{"formula": "ZnMgSe2", "sg": "Cm", "xc": "r2SCAN+rVV10", "max. phonon frequency [1/cm]": 340, "zone-center wavenumber ν_LO of the highest longitudinal mode [1/cm]": 340, "⟨ω_ph⟩ [1/cm]": 174, "Debye temperature from the mean lattice vibrational frequency [K]": 335, "width of the largest phonon bandgap [1/cm]": 53, "vibrational zero-point energy [meV/atom]": 32.4}
{"formula": "Bi2ZnBa", "sg": "I4/mmm", "xc": "r2SCAN+rVV10", "remark": "has imaginary modes; may be too low, without LO-TO splitting", "max. phonon frequency [1/cm]": 166}
{"formula": "AlGaAsP", "sg": "R3m", "xc": "r²SCAN", "max. phonon frequency [1/cm]": 455, "zone-center wavenumber ν_LO of the highest longitudinal mode [1/cm]": 455, "⟨ω_ph⟩ [1/cm]": 245, "Debye temperature from the mean lattice vibrational frequency [K]": 469, "width of the largest phonon bandgap [1/cm]": 12, "vibrational zero-point energy [meV/atom]": 45.5}
{"formula": "MgAgAs-type PtLuSb", "xc": "r²SCAN", "remark": "may be too low, without LO-TO splitting", "max. phonon frequency [1/cm]": 175}
{"formula": "Ba3Sn2S7", "sg": "P21/c", "xc": "r2SCAN+rVV10", "max. phonon frequency [1/cm]": 416, "zone-center wavenumber ν_LO of the highest longitudinal mode [1/cm]": 416, "⟨ω_ph⟩ [1/cm]": 168, "Debye temperature from the mean lattice vibrational frequency [K]": 323, "width of the largest phonon bandgap [1/cm]": 38, "vibrational zero-point energy [meV/atom]": 31.3}
{"formula": "La2Rh2In", "sg": "P4/mbm", "xc": "r²SCAN", "max. phonon frequency [1/cm]": 149, "⟨ω_ph⟩ [1/cm]": 82, "Debye temperature from the mean lattice vibrational frequency [K]": 157, "width of the largest phonon bandgap [1/cm]": 0, "vibrational zero-point energy [meV/atom]": 15.2, "constant-volume specific heat capacity at 298 K [J/(g K)]": 0.205}
{"formula": "BaGeS2", "sg": "P21/c", "xc": "r2SCAN+rVV10", "max. phonon frequency [1/cm]": 351, "zone-center wavenumber ν_LO of the highest longitudinal mode [1/cm]": 351}
{"formula": "SiO2", "sg": "I-43m", "xc": "r²SCAN", "max. phonon frequency [1/cm]": 1232, "zone-center wavenumber ν_LO of the highest longitudinal mode [1/cm]": 1230, "⟨ω_ph⟩ [1/cm]": 566, "Debye temperature from the mean lattice vibrational frequency [K]": 1086, "width of the largest phonon bandgap [1/cm]": 237, "vibrational zero-point energy [meV/atom]": 105.3, "measured": "SiO2 (α-quartz, P3121): Debye temperature 570 K (298 K, from elastic constants)"}
{"formula": "CsBrF4", "sg": "Immm", "xc": "r²SCAN", "max. phonon frequency [1/cm]": 567, "zone-center wavenumber ν_LO of the highest longitudinal mode [1/cm]": 567, "⟨ω_ph⟩ [1/cm]": 200, "Debye temperature from the mean lattice vibrational frequency [K]": 384, "width of the largest phonon bandgap [1/cm]": 87, "vibrational zero-point energy [meV/atom]": 37.2}
{"formula": "Y2S3O12", "sg": "R-3c", "xc": "r²SCAN", "max. phonon frequency [1/cm]": 1273, "zone-center wavenumber ν_LO of the highest longitudinal mode [1/cm]": 1273, "⟨ω_ph⟩ [1/cm]": 496, "Debye temperature from the mean lattice vibrational frequency [K]": 952, "width of the largest phonon bandgap [1/cm]": 414, "vibrational zero-point energy [meV/atom]": 92.3}
{"formula": "CdCl2-type CoCl2", "sg": "R-3m", "xc": "r2SCAN+U+rVV10", "max. phonon frequency [1/cm]": 287, "zone-center wavenumber ν_LO of the highest longitudinal mode [1/cm]": 284, "⟨ω_ph⟩ [1/cm]": 183, "Debye temperature from the mean lattice vibrational frequency [K]": 352, "width of the largest phonon bandgap [1/cm]": 0, "vibrational zero-point energy [meV/atom]": 34.1}
{"formula": "perovskite ScHoO3", "xc": "r²SCAN", "max. phonon frequency [1/cm]": 705, "zone-center wavenumber ν_LO of the highest longitudinal mode [1/cm]": 705, "⟨ω_ph⟩ [1/cm]": 335, "Debye temperature from the mean lattice vibrational frequency [K]": 643, "width of the largest phonon bandgap [1/cm]": 13, "vibrational zero-point energy [meV/atom]": 62.3}
{"formula": "In5S5Br", "sg": "Pmn2_1", "xc": "r²SCAN", "max. phonon frequency [1/cm]": 332, "zone-center wavenumber ν_LO of the highest longitudinal mode [1/cm]": 332, "⟨ω_ph⟩ [1/cm]": 159, "Debye temperature from the mean lattice vibrational frequency [K]": 304, "width of the largest phonon bandgap [1/cm]": 15, "vibrational zero-point energy [meV/atom]": 29.5}
{"formula": "SnSi2O6", "sg": "C2/c", "xc": "r²SCAN", "max. phonon frequency [1/cm]": 1210, "zone-center wavenumber ν_LO of the highest longitudinal mode [1/cm]": 1210, "⟨ω_ph⟩ [1/cm]": 505, "Debye temperature from the mean lattice vibrational frequency [K]": 969, "width of the largest phonon bandgap [1/cm]": 42, "vibrational zero-point energy [meV/atom]": 94.0}
{"formula": "SnLaSbO6", "sg": "P312", "xc": "r²SCAN", "max. phonon frequency [1/cm]": 683, "zone-center wavenumber ν_LO of the highest longitudinal mode [1/cm]": 682, "⟨ω_ph⟩ [1/cm]": 358, "Debye temperature from the mean lattice vibrational frequency [K]": 688, "width of the largest phonon bandgap [1/cm]": 64, "vibrational zero-point energy [meV/atom]": 66.7}
{"formula": "CrAuSrTe3", "sg": "P2_1/m", "xc": "r2SCAN+rVV10", "remark": "may be too low, without LO-TO splitting", "max. phonon frequency [1/cm]": 218}
{"formula": "Pd4Ni3SrO12", "sg": "Im-3", "xc": "r2SCAN+U", "remark": "has imaginary modes; may be too low, without LO-TO splitting", "max. phonon frequency [1/cm]": 616}
{"formula": "EuLiP4O12", "sg": "C2/c", "xc": "r²SCAN", "max. phonon frequency [1/cm]": 1332, "zone-center wavenumber ν_LO of the highest longitudinal mode [1/cm]": 1318, "⟨ω_ph⟩ [1/cm]": 524, "Debye temperature from the mean lattice vibrational frequency [K]": 1005, "width of the largest phonon bandgap [1/cm]": 108, "vibrational zero-point energy [meV/atom]": 97.4}
{"formula": "SnCdAsP", "sg": "R3m", "xc": "r2SCAN+rVV10", "remark": "may be too low, without LO-TO splitting", "max. phonon frequency [1/cm]": 346}
{"formula": "YCoC6N6", "sg": "P6_3/mmc", "xc": "r²SCAN", "max. phonon frequency [1/cm]": 2265, "⟨ω_ph⟩ [1/cm]": 592, "Debye temperature from the mean lattice vibrational frequency [K]": 1136, "width of the largest phonon bandgap [1/cm]": 1603, "vibrational zero-point energy [meV/atom]": 110.1, "constant-volume specific heat capacity at 298 K [J/(g K)]": 0.784}
{"formula": "GdCsTe4", "sg": "P4/nbm", "xc": "r2SCAN+rVV10", "max. phonon frequency [1/cm]": 179, "⟨ω_ph⟩ [1/cm]": 89, "Debye temperature from the mean lattice vibrational frequency [K]": 171, "width of the largest phonon bandgap [1/cm]": 34, "vibrational zero-point energy [meV/atom]": 16.6, "constant-volume specific heat capacity at 298 K [J/(g K)]": 0.184}
{"formula": "CuSrP", "sg": "P6_3/mmc", "xc": "r²SCAN", "remark": "may be too low, without LO-TO splitting", "max. phonon frequency [1/cm]": 321}
{"formula": "Na2MoO3(SeO3)", "sg": "P213", "xc": "r²SCAN", "max. phonon frequency [1/cm]": 926, "zone-center wavenumber ν_LO of the highest longitudinal mode [1/cm]": 925, "⟨ω_ph⟩ [1/cm]": 352, "Debye temperature from the mean lattice vibrational frequency [K]": 675, "width of the largest phonon bandgap [1/cm]": 159, "vibrational zero-point energy [meV/atom]": 65.4}
{"formula": "SnCu2Se2S", "sg": "Cmc2_1", "xc": "r²SCAN", "remark": "may be too low, without LO-TO splitting", "max. phonon frequency [1/cm]": 289}